Calculated properties

compound & space group & case & theory & remark & S$_{HR}$ in charge state +1, from the geometry of charge state 0 & 1D effective phonon energy ħΩ, charge +1, +1/0 CCD [meV] & S$_{HR}$ in charge state 0, from the geometry of charge state +1 & 1D effective phonon energy ħΩ, charge 0, +1/0 CCD [meV] \\
\hline
α-quartz SiO$_{2}$ & P3$_{2}$21 & aluminum–vacancy defect pair (Al$_\text{Si}$–V$_\text{O}$), overall spin moment 0 μB when the defect charge is +1, 1 μB when it is 0, metastable arrangement when it is +1 & HSE06 & it has rearranged away from the named sites; one charge is never the lowest (negative U); one vibration describes it poorly; such values missed their lab check & 93 & 30 & 100 & 26 \\